Calculated properties

Q: What does SevenNet-l3i5 (machine-learned potential) give for FeNi3O4 in Pm-3m (remark: not the ground state)?
A: The bulk modulus is 241 GPa.

Q: What does MACE-MPA-0 (machine-learned potential) give for Ti$_{3}$NbCN$_{3}$ in R3m?
A: The bulk modulus is 270 GPa.

Q: What does PET-OMat-S (machine-learned potential) give for MnFe$_{3}$Pt$_{5}$Ni$_{7}$ in P2?
A: The bulk modulus is 165 GPa.

Q: What does PBE give for ScInSi$_{2}$O$_{7}$ in C2?
A: The bulk modulus is 154 GPa.

Q: What does PET-OMat-S (machine-learned potential) give for Ni$_{3}$Cd$_{2}$Sn$_{2}$ in C2/m?
A: The bulk modulus is 83 GPa.

Q: What does PBE give for In$_{2}$GaAl$_{2}$P$_{5}$ in Cm?
A: The bulk modulus is 71 GPa.

Task: estimate the PBEsol result for Ga$_{5}$P$_{4}$Sb in I$\bar{4}$m2.
Answer: bulk modulus 76 GPa

Q: What does PET-OMat-S (machine-learned potential) give for CaMgGe in F$\bar{4}$3m?
A: The bulk modulus is 36 GPa.

Task: estimate the PET-OMat-S (machine-learned potential) result for W$_{2}$MoN$_{3}$ in P3m1.
Answer: bulk modulus 285 GPa

Task: estimate the MACE-MPA-0 (machine-learned potential) result for InBP$_{2}$ in P3m1.
Answer: bulk modulus 70 GPa

Q: What does PET-OMAD-S+D3(BJ) (machine-learned potential) give for Bi$_{4}$S$_{3}$Te$_{3}$ in C2/m?
A: The bulk modulus is 42 GPa.

Task: estimate the MACE-MPA-0 (machine-learned potential) result for LuScTaNbO$_{8}$ in P2.
Answer: bulk modulus 153 GPa

Q: What does PET-OMat-S (machine-learned potential) give for Co2TaNb5S12 in P321?
A: The bulk modulus is 80 GPa.

Task: estimate the PET-MAD-S 1.6 (machine-learned potential) result for Cs$_{2}$PtClF$_{5}$ in I4mm.
Answer: bulk modulus 15 GPa

Task: estimate the MEAM (force field) result for Ni$_{3}$Al$_{4}$ in C2/m (remark: doubtful: it relaxed to a cell whose proportions differ from the given one's by over 8%).
Answer: bulk modulus 113 GPa

Q: What does PET-OMat-S+D3(BJ) (machine-learned potential) give for SnPtS$_{4}$ in P2/m?
A: The bulk modulus is 48 GPa.